Simulation summary

crystal	symmetry	method	remark	result
BaCaCdSb<sub>2</sub>	Cmc2<sub>1</sub>	r²SCAN+rVV10 and r²SCAN	signs depend on the cell's orientation	piezoelectric stress coefficient e<sub>15</sub> 0.08 C/m²; piezoelectric stress coefficient e<sub>24</sub> 0.23 C/m²; piezoelectric stress coefficient e<sub>31</sub> 0.06 C/m²; piezoelectric stress coefficient e<sub>32</sub> 0.46 C/m²; piezoelectric stress coefficient e<sub>33</sub> -0.38 C/m²
PdSbSe	P2<sub>1</sub>3	r2SCAN meta-GGA	-	temperature coefficient of resistance (TCR) at room temperature 0.35 % per K; specific electrical resistance at 77 K 8.0 micro-ohm cm; ρ<sub>wire</sub> (8 nm, 300 K, best of three axes) 95 micro-ohm cm; 300 K current-weighted mean free path of conduction electrons 9.1 nm; Drude relaxation time at room temperature 13 fs; electronic thermal conductivity from the Wiedemann–Franz law at room temperature 16 W/(m·K)